Computed values

With r2SCAN+rVV10, we obtain for a loss peak (mostly the O-H stretch of hydrogen-bonded OH bonded to La and Si; the higher in wavenumber of 2 such) in the infrared difference spectrum (after less before, reacting groups only, field normal to the surface, 20 cm-1 line width) of the step La-O-H* + Hf(NMe2)4 → La-O-Hf(NMe2)3* + HNMe2 (earlier: LaCp3 binds at O-H and loses Cp as CpH, then H2O replaces the grafted group's Cp with OH, releasing CpH (twice)) on α-cristobalite SiO2(101) surface with 4.9 single silanol groups per nm² (slab model with a cell area of 1.6 nm²) (remark: such values missed their lab check in r2SCAN+rVV10; other bonds also changed, which the equation doesn't show; the product may have lower forms) a harmonic normal-mode frequency of 3297 cm^-1.
Calculations on the band of the torsion of CH3 bonded to three Mo (one mode per cell) at the reacting site after the step NMe2* → NMe* + CH3* (earlier: NMe2 is adsorbed alone) on bare Mo(110) (1.1 nm² cell) with rev-vdW-DF2 (remark: such values missed their lab check in r2SCAN+rVV10; the product may have lower forms) yield a harmonic normal-mode frequency of 452 cm^-1.
With DFT-PBEsol, we obtain for the band of the skeletal bend at C bonded to three C and Ru (mixed with the C-C stretch of CH2 bonded to two C; antisymmetric Ru-C stretch of CH bonded to two C and Ru; the lower in wavenumber of 2 such; one mode per cell) at the reacting site after the step N-H* + Ru(EtCp)(dmpd) → N-Ru(EtCp)* + Hdmpd (dmpd = 2,4-dimethylpentadienyl) on β-Si3N4(0001) with 6.0 NH2 and 6.0 NH per nm² (1.5 nm² cell) (remark: such values missed their lab check in r2SCAN+rVV10; the product may have lower forms) a harmonic normal-mode frequency of 585 cm^-1.
Calculations on a gain peak (mostly the Si-H stretch of SiH bonded to two Si and Sn) in the infrared difference spectrum (after less before, reacting groups only, field normal to the surface, 20 cm-1 line width) of the step H* + H* → H2(g) (at neighbouring atoms of two dimers in one row (Si-H and Sn-H)) on H-passivated Si(001)-2×1 (slab model with a cell area of 2.4 nm²) with r2SCAN+rVV10 (remark: the product may have lower forms) yield a harmonic normal-mode frequency of 2134 cm^-1.